DFT results

Crystal  Space group  System  Method  Result  lab value
monoclinic RhNaRb₂I₄Br₂  C2/m  at a pressure of 2 GPa  r2SCAN  largest Rb–ligand distance in the first coordination shell 3.927 Å; volumetric strain -13.89 %  -
Mg2NbCu3  P4/mmm  -  MACE-MPA-0 (machine-learned potential)  lowest zone-center optical phonon frequency (negative if imaginary) 91.32 cm-1  -
3R-NbSe₂  -  -  LDA  calculated energy gap 0.00 eV  NbSe2 (P63/mmc): band gap 0 eV (a metal, no gap)
orthorhombic Cu₂CdO₃  Pmmn  -  PBEsol  mass density 6.770 g cm⁻³; average nearest-neighbor distance ⟨dNN⟩ 1.933 Å; a 3.959 Å; lattice parameter b 9.794 Å; c-axis lattice parameter 3.637 Å; average distance between Cd and its 8 nearest neighbours 2.553 Å  -
wurtzite GaSb  P6₃mc  -  PBEsol  mean phonon thermal conductivity κph at a temperature of 300 K 24.84 W/m·K; phonon thermal conductivity perpendicular to the c-axis at 300 K 24.52 W/m·K; lattice thermal conductivity κL along c at 300 K 25.49 W/m·K; κl,avg (300 K, no isotope scattering) 25.38 W/m·K  GaSb (cubic, F-43m): thermal conductivity 0.33 W/(cm K) (300 K), thermal conductivity 0.35 W/(cm K), or 35 W/(m K) (298 K); GaSb (zincblende, F-43m): thermal conductivity 0.35 W/(cm K) (300 K)
trigonal BaSi₂  -  at a pressure of 0.5 GPa  PBEsol  Debye temperature derived from elastic moduli 345.7 K  BaSi2 (Pnma) at ambient pressure: Debye temperature 260 K
orthorhombic Al₃CuRu₂  Cmmm  -  PBEsol  density of states within about 0.2 eV of the Fermi energy 0.319 states/eV per atom; Hill-averaged shear modulus GH 102.5 GPa; E_VRH 260.1 GPa; Poisson's ratio νH in the Hill approximation 0.269; longitudinal sound velocity vl (polycrystalline) 6.643 km s⁻¹; vt (polycrystal) 3.733 km s⁻¹  -
monoclinic ScLaO₃  P2₁/m  -  AM05  effective mass of electrons 0.76 m0  -